DFT results

CH₃CH₂OH(ads) on Ru(0001) at a preadsorbed DMBD coverage of 1.3 nm⁻², 1.59 nm² cell, dmbd: 2,3-dimethylbutadiene by RPBE//rev-vdW-DF2 (remark: the same calculation in rev-vdW-DF2 missed its lab check on clean surfaces) => adsorption energy, with more negative values meaning stronger binding 0.12 eV
CoH(PF₃)₄ adsorbed on the Si-terminated CoSi₂(111) surface precovered with 16.1 Si atoms/nm², 1.49 nm² cell by RPBE//rev-vdW-DF2 (remark: the same calculation in rev-vdW-DF2 missed its lab check on clean surfaces) => adsorption energy, with more negative values meaning stronger binding 0.26 eV, adsorption energy relative to that on the clean surface (positive = destabilized) -0.01 eV
O3 adsorbed on Rh(211) precovered with 1.7 (Cp) per nm², 1.78 nm² cell by optB88-vdW//rev-vdW-DF2 (remark: the same calculation in rev-vdW-DF2 missed its lab check on clean surfaces; an adsorbed state may be short-lived; it may split as it lands; the search may have missed a lower arrangement of the layer) => adsorption energy, with more negative values meaning stronger binding -3.35 eV
NH₃* on I-precovered Mo(321), 6.3 I nm⁻², 1.11 nm² cell by r²SCAN+rVV10//rev-vdW-DF2 (remark: the same calculation in rev-vdW-DF2 missed its lab check on clean surfaces) => adsorption energy, with more negative values meaning stronger binding -1.15 eV, adsorption energy relative to that on the clean surface (positive = destabilized) 0.14 eV
SiCl₄ adsorbed on (112)-oriented, Si-terminated tetragonal WSi₂ after prior adsorption of 8.0 Cl atoms/nm², 1.24 nm² cell by r²SCAN+rVV10//rev-vdW-DF2 (remark: the same calculation in rev-vdW-DF2 missed its lab check on clean surfaces; the surface itself rearranges; the layer has a lower arrangement that the search missed; may include a further rebuilding of the surface) => adsorption energy, with more negative values meaning stronger binding -0.36 eV, adsorption energy relative to that on the clean surface (positive = destabilized) 0.07 eV
AlEt3 adsorbed on GaN(0001), with NH2 on three in four of the top Ga atoms and NH3 on the rest, coverage 0.95 per nm², intact by r²SCAN+rVV10 (remark: not checked against measurements; the slab has an unscreened polarization field; counts from the monomer, though the vapour can be largely dimers) => Ead (negative values indicate attraction to the surface) -1.21 eV
Ni(iPr-dad)2 adsorbed on Al-terminated Ni2Al3(10-11), iPr-dad: 1,4-diisopropyl-1,4-diazabutadiene by r²SCAN+rVV10//rev-vdW-DF2 (remark: the same calculation in rev-vdW-DF2 missed its lab check) => adsorption energy, with more negative values meaning stronger binding -2.68 eV, formation energy taking Ni(s), CH₄(g), NH₃(g) and H₂(g) as the reference states 15.20 eV
CF₂/a-Al₂O₃, clean amorphous surface, coverage 0.90 per nm², intact by r²SCAN+rVV10 (remark: not checked against measurements; one small patch, and a learned potential made the glass; at best metastable, as a reacted form is lower in r2SCAN+rVV10) => Ead (negative values indicate attraction to the surface) -1.70 eV
pyridine adsorbed on InP(100)-(2×2), ending in P dimers with one H each, coverage 0.72 per nm², intact by r²SCAN+rVV10 (remark: not checked against measurements) => Ead (negative values indicate attraction to the surface) -0.72 eV
SiH₄ on NiSi(111) (Ni/Si termination) precovered by N,N′-diisopropylacetamidinate at 1.3 per nm², 1.54 nm² cell, iPr-amd: N,N'-diisopropylacetamidinate by r²SCAN+rVV10//rev-vdW-DF2 (remark: the same calculation in rev-vdW-DF2 missed its lab check on clean surfaces; an adsorbed state may be short-lived) => adsorption energy, with more negative values meaning stronger binding -0.32 eV
atomic I adsorbed on Al-terminated θ-CuAl2(001) precovered with 6.8 CH3 per nm², 1.46 nm² cell by r²SCAN+rVV10//rev-vdW-DF2 (remark: the same calculation in rev-vdW-DF2 missed its lab check on clean surfaces; the surface itself rearranges; the layer rearranges into a higher form than its reference, and a lower one may exist) => adsorption energy, with more negative values meaning stronger binding -2.72 eV, adsorption energy relative to that on the clean surface (positive = destabilized) 0.26 eV
NO on aminated monoclinic HfO₂(001) bearing 3.8 nm⁻² bridging NH₂ and 3.8 nm⁻² bridging OH, coverage 0.95 per nm², intact by HSE06-D3//r²SCAN+rVV10 (remark: not checked against measurements; the surface is metastable, as it has a lower form) => Ead (negative values indicate attraction to the surface) -0.30 eV
CO₂ adsorbed on CO-precovered Ir(211) with 7.3 CO per nm², 1.09 nm² cell by RPBE//rev-vdW-DF2 (remark: the same calculation in rev-vdW-DF2 missed its lab check on clean surfaces; the layer rearranges into a lower form than its reference) => adsorption energy, with more negative values meaning stronger binding 0.80 eV, adsorption energy relative to that on the clean surface (positive = destabilized) 0.87 eV
AlH3(N(CH3)3) adsorbed on Al/Cu-terminated η2-CuAl(001) (axes b < c < a) by optB88-vdW//rev-vdW-DF2 (remark: the same calculation in rev-vdW-DF2 missed its lab check) => adsorption energy, with more negative values meaning stronger binding -2.17 eV, formation energy taking Al(s), CH₄(g), NH₃(g) and H₂(g) as the reference states 0.21 eV
SiH3(NMe2) adsorbed on hydroxylated tetragonal SrTiO3(001), SrO-ended, with 3.3 OH that bridge two Sr and 3.3 lattice OH per nm², coverage 0.83 per nm², intact by rev-vdW-DF2//r²SCAN+rVV10 (remark: not checked against measurements; the real surface's reconstruction is left out; the surface is metastable, as it has a lower form; a bond of the surface opens) => Ead (negative values indicate attraction to the surface) -1.23 eV